Calculated properties

According to DFT (r2SCAN), Li6Mg3Zn [P21/m] has an electrons per atom (filled shells, Zn 3d) of 10 and a band centre from the Fermi level (filled shells, Zn 3d) of -7.08 eV.

According to r²SCAN+rVV10, GaSb3Se6 [Cmc21] has an electrons per atom (filled shells, Se 4p) of 4.5 and a band centre from the valence band top (filled shells, Se 4p) of -2.48 eV.

According to r²SCAN+U, Ba1 Co3 La2 O9 [P-3] has an electrons per atom (filled shells, Ba 5p) of 5.9, a band centre from the Fermi level (filled shells, Ba 5p) of -10.22 eV, an electrons per atom (filled shells, La 5d) of 1.1, a band centre from the Fermi level (filled shells, La 5d) of -2.94 eV, an electrons per atom (filled shells, La 4f) of 0.2 and a band centre from the Fermi level (filled shells, La 4f) of -1.99 eV.

According to DFT (r2SCAN), Al4 Fe3 Pt1 [Pmmm] has an electrons per atom (filled shells, Fe 3d) of 6.9, a band centre from the Fermi level (filled shells, Fe 3d) of -2.50 eV, an electrons per atom (filled shells, Pt 5d) of 9.0, a band centre from the Fermi level (filled shells, Pt 5d) of -4.77 eV, an electrons per atom (filled shells, Al 3p) of 2.4 and a band centre from the Fermi level (filled shells, Al 3p) of -4.52 eV.

According to DFT (r2SCAN), In1 La5 Ru1 [P4/mmm] has an electrons per atom (filled shells, In 5s) of 1.2, a band centre from the Fermi level (filled shells, In 5s) of -5.30 eV, an electrons per atom (filled shells, In 5p) of 2.2 and a band centre from the Fermi level (filled shells, In 5p) of -1.28 eV.

At the DFT (r2SCAN) level, Pd5 Si1 Sn1 [P4/mmm] shows an electrons per atom (filled shells, Pd 4d) of 9.3, a band centre from the Fermi level (filled shells, Pd 4d) of -3.25 eV, an electrons per atom (filled shells, Sn 5s) of 1.4, a band centre from the Fermi level (filled shells, Sn 5s) of -7.86 eV, an electrons per atom (filled shells, Sn 5p) of 2.5 and a band centre from the Fermi level (filled shells, Sn 5p) of -4.25 eV.

At the DFT (r2SCAN) level, Pt2 S1 Sc6 [P21/c] shows an electrons per atom (filled shells, Sc 3d) of 1.8, a band centre from the Fermi level (filled shells, Sc 3d) of -1.81 eV, an electrons per atom (filled shells, Pt 5d) of 9.0, a band centre from the Fermi level (filled shells, Pt 5d) of -3.78 eV, an electrons per atom (filled shells, S 3p) of 4.7 and a band centre from the Fermi level (filled shells, S 3p) of -5.36 eV.

According to DFT (r2SCAN), F6 K1 Nb1 Rb1 [P-31c] has an electrons per atom (filled shells, Rb 4p) of 6.0, a band centre from the valence band top (filled shells, Rb 4p) of -11.64 eV, an electrons per atom (filled shells, K 3p) of 6.0, a band centre from the valence band top (filled shells, K 3p) of -14.38 eV, an electrons per atom (filled shells, Nb 4d) of 2.5 and a band centre from the valence band top (filled shells, Nb 4d) of -5.67 eV.

At the DFT (r2SCAN) level, Ni9 Sc1 V2 [P4/mmm] shows an electrons per atom (filled shells, Sc 3d) of 2.1, a band centre from the Fermi level (filled shells, Sc 3d) of -3.07 eV, an electrons per atom (filled shells, V 3d) of 3.9, a band centre from the Fermi level (filled shells, V 3d) of -2.94 eV, an electrons per atom (filled shells, Ni 3d) of 8.8 and a band centre from the Fermi level (filled shells, Ni 3d) of -2.48 eV.

At the r²SCAN+rVV10 level, Ca2 In1 Rh1 [Cm] shows an electrons per atom (filled shells, Rh 4d) of 8.8, a band centre from the Fermi level (filled shells, Rh 4d) of -1.93 eV, an electrons per atom (filled shells, In 5s) of 1.5, a band centre from the Fermi level (filled shells, In 5s) of -5.74 eV, an electrons per atom (filled shells, In 5p) of 2.8 and a band centre from the Fermi level (filled shells, In 5p) of -2.03 eV.

At the r²SCAN+rVV10 level, Cr1 S5 Se1 Ta2 [Cm] shows an electrons per atom (filled shells, Cr 3d) of 4.9, a band centre from the Fermi level (filled shells, Cr 3d) of -2.58 eV, an electrons per atom (filled shells, Ta 5d) of 3.8, an electrons per atom (filled shells, Se 4p) of 4.3, a band centre from the Fermi level (filled shells, Se 4p) of -3.08 eV and an electrons per atom (filled shells, S 3p) of 4.4.

According to DFT (r2SCAN), double perovskite Ba2ZnMoO6 has an electrons per atom (filled shells, Ba 5p) of 5.9, a band centre from the valence band top (filled shells, Ba 5p) of -10.28 eV, an electrons per atom (filled shells, Zn 3d) of 10, a band centre from the valence band top (filled shells, Zn 3d) of -4.31 eV, an electrons per atom (filled shells, Mo 4d) of 3.4 and a band centre from the valence band top (filled shells, Mo 4d) of -3.98 eV.